Simulation summary

Q: What does r2SCAN give for H interstitial at the Ga-core 30° Shockley partial dislocation in gallium arsenide (F-43m) (Burgers vector 1/6⟨112⟩, line along ⟨110⟩, glide plane (111), core structure: glide set, with its core atoms paired along the line, one defect per 16.0 Å of line) (remark: not checked against measurements)?
A: The ε(+1/-1) − E_VBM in the bulk is 0.70 eV.

Task: estimate the r2SCAN result for a vacancy on the N site at an a+c threading mixed dislocation (TMD) in gallium nitride (P63mc) (1/3⟨11-23⟩(1-100) slip system, dislocation line along [0001], lowest-energy core configuration found, 1 defect per 10.4 Å of dislocation length) (remark: not checked against measurements).
Answer: ε(+1/-1) − E_VBM,bulk at the core 1.90 eV

Q: What does r2SCAN give for zinc interstitial at the 90° Shockley partial in silicon (Fd-3m) (Burgers vector 1/6⟨112⟩, line along ⟨110⟩, glide plane (111), core structure: glide set, with the double-period reconstruction, one defect per 15.4 Å of line) (remark: not checked against measurements)?
A: The ε(+2/+1) − E_VBM in the bulk is 0.03 eV and the ε(+1/0) − E_VBM in the bulk is 0.40 eV.

Q: What does r2SCAN give for the Al vacancy at the threading edge (a-type) dislocation in AlN (P63mc) (Burgers vector 1/3⟨11-20⟩, line along [0001], glide plane (1-100), core structure: 4 ring, one defect per 10.0 Å of line) (remark: not checked against measurements)?
A: The ε(-1/-2) − E_VBM in the bulk is 1.90 eV and the ε(-2/-3) − E_VBM in the bulk is 2.48 eV.

Q: What does r2SCAN give for C interstitial at the Si-core 30° basal Shockley partial dislocation in silicon carbide (P63mc) (4H polytype, Burgers vector 1/3⟨1-100⟩, line along ⟨11-20⟩, glide plane (0001), core structure: glide set, with its core atoms paired along the line, one defect per 12.3 Å of line) (remark: not checked against measurements)?
A: The ε(+2/+1) − E_VBM,bulk at the core is 0.61 eV, the ε(+1/0) − E_VBM,bulk at the core is 1.26 eV, the ε(0/-1) − E_VBM,bulk at the core is 1.78 eV, the ε(+2/+1) − E_VBM in the bulk is 0.63 eV, the ε(+1/0) − E_VBM in the bulk is 1.13 eV and the ε(0/-1) − E_VBM in the bulk is 2.22 eV.

Q: What does r2SCAN give for C on In's site at the P core of the 30° Shockley partial in InP (F-43m) (Burgers vector 1/6⟨112⟩, line along ⟨110⟩, glide plane (111), core structure: glide set, with its core atoms paired along the line, one defect per 16.7 Å of line) (remark: not checked against measurements)?
A: The ε(0/-1) − E_VBM,bulk at the core is 0.69 eV and the ε(+1/0) − E_VBM in the bulk is 0.73 eV.